Q: What does CCSD(T)//ωB97X-D3(BJ) give for CH4 oxidative addition at the (acac)Ir fragment to form (acac)IrH(CH3) in the gas phase (acac: acetylacetonate) (remark: the same calculation in ωB97M-V missed its lab check on transition metals' reaction enthalpies)?
A: The H(products) − H(reactants) at 298 K is -154.7 kJ/mol.

Task: estimate the r2SCAN-D4//ωB97X-D3(BJ) result for the gas-phase oxidative addition Pt(acac)2 + N2H4 → Pt(acac)2(NH2)2 (acac: acetylacetonate) (remark: the same calculation in ωB97M-V missed its lab check on transition metals' reaction enthalpies).
Answer: H(products) − H(reactants) at 298 K -51.2 kJ/mol

Q: What does ωB97M-V//ωB97X-D3(BJ) give for the gas-phase addition reaction Ir[MeC(NMe)2](CO) + SiH2Cl2 → IrH[MeC(NMe)2](SiHCl2)(CO) (Me-amd: N,N'-dimethylacetamidinate) (remark: this method missed its lab check on transition metals' reaction enthalpies)?
A: The H(products) − H(reactants) at 298 K is -268.3 kJ/mol, the Gibbs free energy of the products relative to the reactants at 100 °C and 1 bar is -198.1 kJ/mol, the Gibbs free energy of the products relative to the reactants at 200 °C and 1 bar is -178.6 kJ/mol, the Gibbs free energy of the products relative to the reactants at 300 °C and 1 bar is -159.3 kJ/mol and the Gibbs free energy of the products relative to the reactants at 400 °C and 1 bar is -140.0 kJ/mol.

Task: estimate the PW6B95-D3(BJ)//ωB97X-D3(BJ) result for the gas-phase reaction Ti(CH3)Cl3 + CH3OH → Ti(CH3O)Cl3 + CH4 (remark: the same calculation in ωB97M-V missed its lab check on transition metals' reaction enthalpies).
Answer: H(products) − H(reactants) at 298 K -178.2 kJ/mol

Q: What does PBE0-D3(BJ)//ωB97X-D3(BJ) give for the gas-phase protolysis ZnH(C2H5) + H2 → ZnH2 + C2H6?
A: The H(products) − H(reactants) at 298 K is -40.2 kJ/mol.

Q: What does PW6B95-D3(BJ)//ωB97X-D3(BJ) give for the gas-phase reaction RhH(PF3)4 + HCl → RhCl(PF3)4 + H2 (remark: the same calculation in ωB97M-V missed its lab check on transition metals' reaction enthalpies)?
A: The H(products) − H(reactants) at 298 K is 4.4 kJ/mol.

Task: estimate the r2SCAN-D4//ωB97X-D3(BJ) result for the gas-phase ligand exchange Rh(acac)(cod) + AlI3 → Rh(cod)I + Al(acac)I2 (acac: acetylacetonate, cod: 1,5-cyclooctadiene) (remark: not checked against measurements).
Answer: H(products) − H(reactants) at 298 K -108.2 kJ/mol

Q: What does r2SCAN-D4//ωB97X-D3(BJ) give for the gas-phase reaction Hf(MeCp)2(CH3)2 + Si(OH)(CH3)(OSiH3)2 → Hf(OSi(CH3)(OSiH3)2)(MeCp)(CH3)2 + MeCpH (second reactant: a molecular model of a silanol beside a methyl; surface modeled: a low-k organosilicate; MeCpH: 1-methylcyclopentadiene) (remark: not checked against measurements)?
A: The H(products) − H(reactants) at 298 K is -24.4 kJ/mol.

Task: estimate the r2SCAN-D4//ωB97X-D3(BJ) result for the gas-phase reaction W(OH)F5 + H2O → W(OH)2F4 + HF (remark: the same calculation in ωB97M-V missed its lab check on transition metals' reaction enthalpies).
Answer: H(products) − H(reactants) at 298 K 24.1 kJ/mol

Q: What does r2SCAN-D4//ωB97X-D3(BJ) give for the gas-phase ligand exchange TiBr4 + TiCl4 → TiBr3Cl + TiBrCl3 (remark: not checked against measurements)?
A: The H(products) − H(reactants) at 298 K is -0.1 kJ/mol.

Q: What does ωB97M-V//ωB97X-D3(BJ) give for the gas-phase formation of ReF5I and AlFI2 from ReF6 and AlI3 via ligand exchange (remark: not checked against measurements; strong spin-orbit coupling is left out)?
A: The H(products) − H(reactants) at 298 K is -15.2 kJ/mol, the Gibbs free energy of the products relative to the reactants at 100 °C and 1 bar is -21.9 kJ/mol, the Gibbs free energy of the products relative to the reactants at 200 °C and 1 bar is -24.0 kJ/mol, the Gibbs free energy of the products relative to the reactants at 300 °C and 1 bar is -26.2 kJ/mol and the Gibbs free energy of the products relative to the reactants at 400 °C and 1 bar is -28.5 kJ/mol.

Task: estimate the r2SCAN-D4//ωB97X-D3(BJ) result for the gas-phase reaction Al(CH3)2Cl + CH3CH2OH → Al(CH3CH2O)(CH3)Cl + CH4.
Answer: H(products) − H(reactants) at 298 K -144.5 kJ/mol

Task: estimate the PBE0-D3(BJ)//ωB97X-D3(BJ) result for the gas-phase abstraction Co(Me-amd)2 + CH3 → Co(CH3NC(CH2)NCH3)(Me-amd) + CH4 (Me-amd: N,N'-dimethylacetamidinate) (remark: the same calculation in ωB97M-V missed its lab check on transition metals' reaction enthalpies; a ground state's spin is unsure).
Answer: H(products) − H(reactants) at 298 K -31.7 kJ/mol